Computed values

Compound, Space group, Case, Functional, Result
CsF₅Te, No. 62, -, the Bethe-Salpeter equation (on r2SCAN's bands), binding energy of the lowest singlet exciton by the Bethe-Salpeter equation 2.033 eV; height of the lowest singlet exciton above the lowest triplet 1085.4 meV; best-polarised oscillator strength of the first bright exciton 2.8 per nm³; total oscillator strength of the first bright exciton 0.95 per nm³; separation of the lowest singlet from the first that isn't dark 203 meV; height of the first bright exciton above the lowest singlet 203 meV
layered perovskite O₄Sr₂Ti, -, -, the Bethe-Salpeter equation (on r2SCAN's bands), binding energy of the lowest singlet exciton by the Bethe-Salpeter equation 0.437 eV; height of the lowest singlet exciton above the lowest triplet 6.1 meV; best-polarised oscillator strength of the first bright exciton 0.2 per nm³; total oscillator strength of the first bright exciton 0.14 per nm³; separation of the lowest singlet from the first that isn't dark 23 meV; height of the first bright exciton above the lowest singlet 23 meV
V2O3(SeO4)2, C2/c, -, the Bethe-Salpeter equation (on r2SCAN's bands), binding energy of the lowest singlet exciton by the Bethe-Salpeter equation 1.356 eV; height of the lowest singlet exciton above the lowest triplet 416.4 meV; separation of the lowest singlet from the first that isn't dark 4 meV; height of the first bright exciton above the lowest singlet 374 meV
orthorhombic ZnSiN2, Pna21, gap: HSE06, the Bethe-Salpeter equation (on r2SCAN's bands), binding energy of the lowest singlet exciton by the Bethe-Salpeter equation 0.183 eV; height of the first bright exciton above the lowest singlet 0.000 meV; separation of the lowest singlet from the first that isn't dark 0.000 meV; total oscillator strength of the first bright exciton 0.27 per nm³; best-polarised oscillator strength of the first bright exciton 0.8 per nm³
PbZrO4, I41/a, -, the Bethe-Salpeter equation (on r2SCAN's bands), binding energy of the lowest singlet exciton by the Bethe-Salpeter equation 0.149 eV; best-polarised oscillator strength of the first bright exciton 0.7 per nm³; total oscillator strength of the first bright exciton 0.23 per nm³; separation of the lowest singlet from the first that isn't dark 0.000 meV; height of the first bright exciton above the lowest singlet 0.000 meV
Ca₅O₆Sr, No. 12, -, the Bethe-Salpeter equation (on r2SCAN's bands), binding energy of the lowest singlet exciton by the Bethe-Salpeter equation 0.586 eV; height of the lowest singlet exciton above the lowest triplet 44.6 meV; best-polarised oscillator strength of the first bright exciton 1.94 per nm³; total oscillator strength of the first bright exciton 0.65 per nm³; separation of the lowest singlet from the first that isn't dark 0.000 meV; height of the first bright exciton above the lowest singlet 0.000 meV
beta-CrHgO₄, -, -, the Bethe-Salpeter equation (on r2SCAN's bands), binding energy of the lowest singlet exciton by the Bethe-Salpeter equation 0.509 eV; height of the lowest singlet exciton above the lowest triplet 308.2 meV; best-polarised oscillator strength of the first bright exciton 0.6 per nm³; total oscillator strength of the first bright exciton 0.20 per nm³; separation of the lowest singlet from the first that isn't dark 113 meV; height of the first bright exciton above the lowest singlet 113 meV
perovskite BaO₃Sn, -, -, the Bethe-Salpeter equation (on r2SCAN's bands), binding energy of the lowest singlet exciton by the Bethe-Salpeter equation 0.144 eV; best-polarised oscillator strength of the first bright exciton 0.4 per nm³; total oscillator strength of the first bright exciton 0.44 per nm³; separation of the lowest singlet from the first that isn't dark 0.000 meV; height of the first bright exciton above the lowest singlet 0.000 meV